| crystal | symmetry | method | elastic constant (C11) [GPa] | elastic constant (C12) [GPa] | elastic constant (C44) [GPa] |
|---|---|---|---|---|---|
| Hf3NTi | Pm-3m | r2SCAN | 260 | 103 | 102 |